Calculated properties

Calculations on thermal ALD of NiSi on Ni/Si-terminated NiSi(010) (axes b < a < c) from Ni(iPr-amd)2, then SiH3CH3 (doses: 10 Pa for 2 s then 100 Pa for 10 s, with 5 s purges, iPr-amd: N,N'-diisopropylacetamidinate) with a mean-field microkinetic model on r2SCAN+rVV10//rev-vdW-DF2 (worse than guessing on published processes) (remark: this model missed its lab check; growth from the precursor alone may be false; the precursor already loosens a ligand as it lands; the model has no sink for the precursor's carbon, so any that stays limits growth; saturation is unsure, as dense layers rebuild the surface; no growth of NiSi, with solid Si3N4 favoured; that may be false, as this functional puts deposition too far uphill) yield a net Ni growth per cycle at 300 °C of 0.00 atoms/nm², a net Si growth per cycle at 300 °C of 0.00 atoms/nm², a net Ni growth per cycle at 400 °C of 0.00 atoms/nm² and a net Si growth per cycle at 400 °C of 0.00 atoms/nm².